Simulation summary

| formula | space group | case | method | remark | ¹⁷⁷Hf Fermi contact hyperfine interaction [MHz] | axial part (A∥ − A_iso)/2 of the ¹⁷⁷Hf hyperfine tensor [MHz] |
|---|---|---|---|---|---|---|
| monoclinic HfO2 | P21/c | interstitial Mo, charge -1, spin 1/2, about C1 symmetry, nucleus: Hf with 7 O at 2.04 to 2.25 Å, 5.28 Å from the atom with the most spin | PBEsol on HSE06 geometries | hardly checked against measurements for such a metal; the isotropic part lacks core polarization | 6.83 | 0.83 |
| zircon-type HfSiO₄ | - | V_O–V_Hf center, charge -3, spin 1/2, about Cs symmetry, nucleus: Hf with 7 O at 1.97 to 2.28 Å, 3.11 Å from the atom with the most spin | DFT-HSE06 | the isotropic part lacks core polarization | 3.72 | 2.41 |
| monoclinic HfZrO₄ | Pc | Nᵢ center, polar orthorhombic phase, Hf and Zr in alternate (001) planes, charge 0, spin 1/2, about C1 symmetry, nucleus: Hf with 6 O at 2.06 to 2.24 Å and 1 N at 2.11 Å, 2.11 Å from the atom with the most spin | DD-PBE0 on HSE06 geometries | the isotropic part lacks core polarization | 3.42 | 2.13 |